Formula; Case; Method; Remark; Result
Si(100)-(2×1), with one H on each dimer atom; "etch step (*Si)2(*SiH)SiF + HF(g) → (*Si)2SiF2 + *SiH2 (HF breaking the Si-Si dimer bond; doped with As; As in place of a subsurface Si, two bonds from the site), 1.18 nm² cell"; RPBE//r2SCAN+rVV10; "r2SCAN+rVV10 missed its lab check on barriers; a state is metallic, and so sensitive to the k-mesh; for very heavy doping, and the dopant's effect is uncertain by about 0.1 eV"; "forward barrier from the adsorbed state 1.52 eV; transition-state energy minus the sum of the isolated reactant energies 1.45 eV; E_a,rev 2.30 eV"
α-cristobalite SiO2(101) with 4.9 single silanols per nm²; "etch step (*CH2)(*O)2SiF + CH3F(g) → (*O)2SiF2 + *CH2(CH3) (CH3F breaking the Si-C back bond; CH2 in place of one of the site's O neighbours), 1.63 nm² cell"; ωB97M-V//r2SCAN+rVV10; r2SCAN+rVV10 missed its lab check on barriers; "activation energy E_a, referenced to the adsorbed state 3.47 eV; relative energy of the transition state, with the separated reactants as zero 3.13 eV"